Computed values

At the optPBE-vdW level, the Os2 U1 (10-10) surface [P6₃/mmc, no. 194] (9.3 Å thick film) (remark: doubtful: it includes the strain energy of another functional's geometry) shows a surface energy of 2.62 J/m2. According to hybrid DFT (HSE06), the K1 La1 S1 Se1 (11-20) surface [R3m, no. 160] (10.8 Å thick film) has a surface energy of 0.65 J/m2. At the DFT (r2SCAN) level, Va_Ba⁰ in Ba1 La2 Mg1 O5 [Immm, no. 71] (45-site supercell) shows a mean outward shift of the defect site's first shell of neighbours of 0.135 Å and a largest shift of a host atom of 0.465 Å. At the N12 level, the (100) surface of La5P4As [Immm] (8.5 Å film) (remark: doubtful: it includes the strain energy of another functional's geometry) shows a surface energy of 1.08 J/m2. According to HISS, the As2 Ga3 Sb1 (10-10) surface [P31m, no. 157] (6.2 Å thick film) has a calculated band gap of 1.44 eV. At the DFT (r2SCAN) level, Ag2 In1 Zn1 [I4/mmm, no. 139] shows a density of states within about 0.4 eV of the Fermi level of 0.276 states/eV per atom. At the DFT (r2SCAN) level, Mg_Ni⁰ in Mg1 Ni1 Rh2 [I-4m2, no. 119] (supercell size: 32 atoms, reference: pure elements) shows a defect formation energy of -0.15 eV. At the DFT (r2SCAN) level, ordered In₀.₈Al₀.₂As₀.₆Sb₀.₄ [Cm, no. 8] shows a volume of 29.8 Å³/atom. According to hybrid DFT (HSE06), Ca1 F6 In1 V1 [P312, no. 149] (remark: doubtful) has a calculated widest gap near the Fermi level of 3.206 eV. At the DFT (r2SCAN) level, Au1 Pd2 Te6 [P-31m, no. 162] shows an energy of formation of -0.24 eV/atom. According to DFT (r2SCAN), the Pt2 W1 (010) surface [Immm, no. 71] (5.9 Å thick film) has a calculated band gap of 0.00 eV. According to hybrid DFT (HSE06), Sn_Si in Ge2 Hf1 N8 Si3 [R-3m, no. 166] (1/6 substitution) (remark: doubtful: it includes the strain energy of another functional's geometry) has a substitution energy of 3.95 eV. At the GW (G₀W₀@r²SCAN) level, Cr_V in Ca1 O6 V2 [C2/m, no. 12] (1/6 substitution) (remark: doubtful) shows a calculated widest gap near the Fermi level of 3.028 eV. According to HISS, the Ag1 Au1 Ca4 N2 (010) surface [Amm2, no. 38] (5.3 Å thick film) (remark: doubtful: it includes the strain energy of another functional's geometry) has a surface energy of 1.29 J/m2. In experiments on Ga1 S1 (P63/mmc), the formation enthalpy is -46.4 kcal/mol (298 K, combustion calorimetry). According to AM05, Ga1 S1 [Pnnm, no. 58] (remark: doubtful: it includes the strain energy of another functional's geometry) has an energy of formation of -0.56 eV/atom. According to DFT (r2SCAN), Ta2NbAsP2 [Amm2] has a density of states within about 0.2 eV of the Fermi level of 0.160 states/eV per atom.